DFT results

neutral Na atom interacting with a neutral Sn atom in vacuum, lowest electronic state found, unrestricted calculation by scalar-relativistic r2SCAN (remark: the basis may hold a barely bound electron too tightly) => spin-squared expectation value ⟨S²⟩ at 0.2 Å 0.75
neutral Li atom interacting with a neutral Nb atom in vacuum, lowest electronic state found, unrestricted calculation by scalar-relativistic r2SCAN => spin-squared expectation value ⟨S²⟩ at 0.8 Å 0.00, spin-squared expectation value ⟨S²⟩ at 0.9 Å 0.00, spin-squared expectation value ⟨S²⟩ at 1 Å 0.00, spin-squared expectation value ⟨S²⟩ at 1.1 Å 0.00, spin-squared expectation value ⟨S²⟩ at 1.2 Å 0.00, spin-squared expectation value ⟨S²⟩ at 1.3 Å 2.01
neutral P atom interacting with a neutral Cl atom in vacuum, lowest electronic state found, unrestricted calculation by scalar-relativistic r2SCAN => spin-squared expectation value ⟨S²⟩ at 1 Å 2.01, spin-squared expectation value ⟨S²⟩ at 1.1 Å 2.01, spin-squared expectation value ⟨S²⟩ at 1.2 Å 2.01, spin-squared expectation value ⟨S²⟩ at 1.3 Å 2.01, spin-squared expectation value ⟨S²⟩ at 1.4 Å 2.01, spin-squared expectation value ⟨S²⟩ at 1.5 Å 2.01
an isolated pair of neutral H and Xe atoms, lowest electronic state found, spin-unrestricted by scalar-relativistic r2SCAN => spin-squared expectation value ⟨S²⟩ at 1.2 Å 0.75, spin-squared expectation value ⟨S²⟩ at 1.3 Å 0.75, spin-squared expectation value ⟨S²⟩ at 1.4 Å 0.75, spin-squared expectation value ⟨S²⟩ at 1.5 Å 0.75, spin-squared expectation value ⟨S²⟩ at 1.6 Å 0.75, spin-squared expectation value ⟨S²⟩ at 1.8 Å 0.76
neutral Fe atom interacting with a neutral Te atom in vacuum, lowest electronic state found, unrestricted calculation by scalar-relativistic r2SCAN => spin-squared expectation value ⟨S²⟩ at 0.7 Å 2.01, spin-squared expectation value ⟨S²⟩ at 0.8 Å 0.00, spin-squared expectation value ⟨S²⟩ at 0.9 Å 0.00, spin-squared expectation value ⟨S²⟩ at 1 Å 2.01, spin-squared expectation value ⟨S²⟩ at 1.1 Å 2.04, spin-squared expectation value ⟨S²⟩ at 1.2 Å 2.04
neutral Xe atom interacting with a neutral W atom in vacuum, lowest electronic state found, unrestricted calculation by scalar-relativistic r2SCAN => spin-squared expectation value ⟨S²⟩ at 2.6 Å 12.01, spin-squared expectation value ⟨S²⟩ at 2.8 Å 12.01, spin-squared expectation value ⟨S²⟩ at 3 Å 12.01, spin-squared expectation value ⟨S²⟩ at 3.25 Å 12.01
an isolated pair of neutral Ti and Rh atoms, lowest electronic state found, spin-unrestricted by scalar-relativistic r2SCAN => spin-squared expectation value ⟨S²⟩ at 0.6 Å 3.76, spin-squared expectation value ⟨S²⟩ at 0.7 Å 0.77, spin-squared expectation value ⟨S²⟩ at 0.8 Å 0.77, spin-squared expectation value ⟨S²⟩ at 0.9 Å 0.77, spin-squared expectation value ⟨S²⟩ at 1 Å 0.77, spin-squared expectation value ⟨S²⟩ at 1.1 Å 0.78
neutral He atom interacting with a neutral Cd atom in vacuum, lowest electronic state found, unrestricted calculation by scalar-relativistic r2SCAN => spin-squared expectation value ⟨S²⟩ at 1.3 Å 0.00, spin-squared expectation value ⟨S²⟩ at 1.4 Å 0.00, spin-squared expectation value ⟨S²⟩ at 1.5 Å 0.00, spin-squared expectation value ⟨S²⟩ at 1.6 Å 0.00, spin-squared expectation value ⟨S²⟩ at 1.8 Å 0.00, spin-squared expectation value ⟨S²⟩ at 2 Å 0.00
neutral O atom interacting with a neutral Au atom in vacuum, lowest electronic state found, unrestricted calculation by scalar-relativistic r2SCAN => spin-squared expectation value ⟨S²⟩ at 0.5 Å 0.76, spin-squared expectation value ⟨S²⟩ at 0.6 Å 0.76, spin-squared expectation value ⟨S²⟩ at 0.7 Å 0.76, spin-squared expectation value ⟨S²⟩ at 0.8 Å 0.75, spin-squared expectation value ⟨S²⟩ at 0.9 Å 0.75, spin-squared expectation value ⟨S²⟩ at 1 Å 0.75
an isolated pair of neutral Rh and Au atoms, lowest electronic state found, spin-unrestricted by scalar-relativistic r2SCAN => spin-squared expectation value ⟨S²⟩ at 0.9 Å 2.02, spin-squared expectation value ⟨S²⟩ at 1 Å 2.03, spin-squared expectation value ⟨S²⟩ at 1.1 Å 2.02, spin-squared expectation value ⟨S²⟩ at 1.2 Å 6.01, spin-squared expectation value ⟨S²⟩ at 1.3 Å 6.01, spin-squared expectation value ⟨S²⟩ at 1.4 Å 2.19
neutral Na atom interacting with a neutral Xe atom in vacuum, lowest electronic state found, unrestricted calculation by scalar-relativistic r2SCAN => spin-squared expectation value ⟨S²⟩ at 0.2 Å 0.75, spin-squared expectation value ⟨S²⟩ at 0.25 Å 0.75, spin-squared expectation value ⟨S²⟩ at 0.3 Å 0.75, spin-squared expectation value ⟨S²⟩ at 0.4 Å 3.76, spin-squared expectation value ⟨S²⟩ at 0.45 Å 3.76, spin-squared expectation value ⟨S²⟩ at 0.5 Å 3.77
neutral Sr atom interacting with a neutral Zr atom in vacuum, lowest electronic state found, unrestricted calculation by scalar-relativistic r2SCAN => spin-squared expectation value ⟨S²⟩ at 0.7 Å 2.00, spin-squared expectation value ⟨S²⟩ at 0.8 Å 2.01, spin-squared expectation value ⟨S²⟩ at 0.9 Å 2.01, spin-squared expectation value ⟨S²⟩ at 1 Å 2.02, spin-squared expectation value ⟨S²⟩ at 1.1 Å 0.00, spin-squared expectation value ⟨S²⟩ at 1.2 Å 2.00
neutral H atom interacting with a neutral Ta atom in vacuum, lowest electronic state found, unrestricted calculation by scalar-relativistic r2SCAN => spin-squared expectation value ⟨S²⟩ at 0.7 Å 2.01, spin-squared expectation value ⟨S²⟩ at 0.8 Å 2.01, spin-squared expectation value ⟨S²⟩ at 0.9 Å 6.00, spin-squared expectation value ⟨S²⟩ at 1 Å 6.00, spin-squared expectation value ⟨S²⟩ at 1.1 Å 6.01, spin-squared expectation value ⟨S²⟩ at 1.2 Å 6.01
neutral Fe atom interacting with a neutral Rb atom in vacuum, lowest electronic state found, unrestricted calculation by scalar-relativistic r2SCAN => spin-squared expectation value ⟨S²⟩ at 2 Å 3.88, spin-squared expectation value ⟨S²⟩ at 2.2 Å 3.89, spin-squared expectation value ⟨S²⟩ at 2.4 Å 3.92, spin-squared expectation value ⟨S²⟩ at 2.6 Å 3.97
neutral Si atom interacting with a neutral P atom in vacuum, lowest electronic state found, unrestricted calculation by scalar-relativistic r2SCAN => spin-squared expectation value ⟨S²⟩ at 0.4 Å 3.76, spin-squared expectation value ⟨S²⟩ at 0.45 Å 0.75, spin-squared expectation value ⟨S²⟩ at 0.5 Å 0.75, spin-squared expectation value ⟨S²⟩ at 0.6 Å 0.75, spin-squared expectation value ⟨S²⟩ at 0.7 Å 0.76, spin-squared expectation value ⟨S²⟩ at 0.8 Å 0.76
neutral Ge atom interacting with a neutral Hf atom in vacuum, lowest electronic state found, unrestricted calculation by scalar-relativistic r2SCAN => spin-squared expectation value ⟨S²⟩ at 0.8 Å 2.01, spin-squared expectation value ⟨S²⟩ at 0.9 Å 2.01, spin-squared expectation value ⟨S²⟩ at 1 Å 2.01, spin-squared expectation value ⟨S²⟩ at 1.1 Å 2.01, spin-squared expectation value ⟨S²⟩ at 1.2 Å 2.01, spin-squared expectation value ⟨S²⟩ at 1.3 Å 2.01
neutral Sc atom interacting with a neutral Br atom in vacuum, lowest electronic state found, unrestricted calculation by scalar-relativistic r2SCAN => spin-squared expectation value ⟨S²⟩ at 0.25 Å 0.00, spin-squared expectation value ⟨S²⟩ at 0.3 Å 0.00, spin-squared expectation value ⟨S²⟩ at 0.35 Å 0.00, spin-squared expectation value ⟨S²⟩ at 0.4 Å 0.00, spin-squared expectation value ⟨S²⟩ at 0.45 Å 0.00, spin-squared expectation value ⟨S²⟩ at 0.5 Å 0.00
neutral H atom interacting with a neutral Ga atom in vacuum, lowest electronic state found, unrestricted calculation by scalar-relativistic r2SCAN => spin-squared expectation value ⟨S²⟩ at 0.05 Å 2.01, spin-squared expectation value ⟨S²⟩ at 0.07 Å 2.01, spin-squared expectation value ⟨S²⟩ at 0.1 Å 2.00, spin-squared expectation value ⟨S²⟩ at 0.125 Å 2.00, spin-squared expectation value ⟨S²⟩ at 0.15 Å 2.00, spin-squared expectation value ⟨S²⟩ at 0.2 Å 2.00
neutral Y atom interacting with a neutral Pb atom in vacuum, lowest electronic state found, unrestricted calculation by scalar-relativistic r2SCAN => spin-squared expectation value ⟨S²⟩ at 2.4 Å 1.20, spin-squared expectation value ⟨S²⟩ at 2.6 Å 1.15
an isolated pair of neutral Ti and Te atoms, lowest electronic state found, spin-unrestricted by scalar-relativistic r2SCAN => spin-squared expectation value ⟨S²⟩ at 0.25 Å 2.02, spin-squared expectation value ⟨S²⟩ at 0.3 Å 2.01, spin-squared expectation value ⟨S²⟩ at 0.35 Å 0.03, spin-squared expectation value ⟨S²⟩ at 0.4 Å 0.67, spin-squared expectation value ⟨S²⟩ at 0.45 Å 2.01, spin-squared expectation value ⟨S²⟩ at 0.5 Å 0.00
neutral V atom interacting with a neutral Cr atom in vacuum, lowest electronic state found, unrestricted calculation by scalar-relativistic r2SCAN => spin-squared expectation value ⟨S²⟩ at 1.8 Å 2.63
neutral Ga atom interacting with a neutral Pd atom in vacuum, lowest electronic state found, unrestricted calculation by scalar-relativistic r2SCAN => spin-squared expectation value ⟨S²⟩ at 0.3 Å 0.75, spin-squared expectation value ⟨S²⟩ at 0.35 Å 0.76, spin-squared expectation value ⟨S²⟩ at 0.4 Å 0.76, spin-squared expectation value ⟨S²⟩ at 0.45 Å 0.76, spin-squared expectation value ⟨S²⟩ at 0.5 Å 3.75, spin-squared expectation value ⟨S²⟩ at 0.6 Å 0.76
neutral Mg atom interacting with a neutral Bi atom in vacuum, lowest electronic state found, unrestricted calculation by scalar-relativistic r2SCAN => spin-squared expectation value ⟨S²⟩ at 0.25 Å 0.75, spin-squared expectation value ⟨S²⟩ at 0.3 Å 0.75, spin-squared expectation value ⟨S²⟩ at 0.35 Å 0.75, spin-squared expectation value ⟨S²⟩ at 0.4 Å 0.75, spin-squared expectation value ⟨S²⟩ at 0.45 Å 0.75, spin-squared expectation value ⟨S²⟩ at 0.5 Å 0.75
neutral Cd atom interacting with a neutral Lu atom in vacuum, lowest electronic state found, unrestricted calculation by scalar-relativistic r2SCAN => spin-squared expectation value ⟨S²⟩ at 1.5 Å 3.75, spin-squared expectation value ⟨S²⟩ at 1.6 Å 3.75, spin-squared expectation value ⟨S²⟩ at 1.8 Å 3.76, spin-squared expectation value ⟨S²⟩ at 2 Å 3.76, spin-squared expectation value ⟨S²⟩ at 2.2 Å 1.00, spin-squared expectation value ⟨S²⟩ at 2.4 Å 0.97